Computed values

With MACE-MPA-0+D3(BJ) (machine-learned potential), we obtain for a freestanding sheet of Sb2Te3 (biaxial in-plane strain ε = -1.5%) an E_strained − E_unstrained of 2.912 meV atom⁻¹ and a mean in-plane stress (σxx + σyy)/2 (negative in compression) of -1.015 N/m. Calculations on tetragonal ordered Hf0.5Zr0.5GeO4 (I-4) (+2% (001) biaxial strain) with SevenNet-l3i5+D3(BJ) (machine-learned potential) yield an atomic volume of 10.8 Å³ per atom.